Simulation summary

Formula; Space group; Method; Heat of formation [eV/atom]
cubic Ra2CdNpO6; Fm-3m; r2SCAN+U; -2.82
tetragonal Cu4Au5Al; P4/mmm; DFT-r2SCAN; -0.12
orthorhombic AgBiPtTe3; Pnma; r2SCAN+rVV10; -0.23
orthorhombic MnScInTe3; Cmcm; r2SCAN+rVV10; -0.83
tetragonal HfCu4Zn8; I4/mmm; DFT-r2SCAN; -0.16
cubic TaMn4Zn; F-43m; DFT-r2SCAN; 0.06
Ca3Ni4Ga7; C2/m; DFT-r2SCAN; -0.44
tetragonal BaCa2BiAs; P4mm; r2SCAN+rVV10; -1.17
orthorhombic RbSr4(BO3)3; Ama2; DFT-r2SCAN; -2.99
orthorhombic Ni14CuGa; Amm2; DFT-r2SCAN; -0.03
Na4PtIn3O8; C2/m; DFT-r2SCAN; -1.64
cubic EuHg; Pm-3m; DFT-r2SCAN; -0.63